compound, symmetry, case, theory, remark, surface energy [J/m²]
La₅Ir₂ (001), No. 15, 10.9 Å film, DFT (PBEsol), -, 1.0
Cs₂LiIrBr₆ (112̄0), No. 164, 7.4 Å film, DFT-LDA, doubtful: it includes the strain energy of another functional's geometry, 0.2
V₄Mo (0001), No. 166, 8.7 Å film, hybrid DFT (HSE06), doubtful: it includes the strain energy of another functional's geometry, 3.1
UFeSi (010), No. 62, 7.7 Å film, SOGGA, doubtful: it includes the strain energy of another functional's geometry, 2.3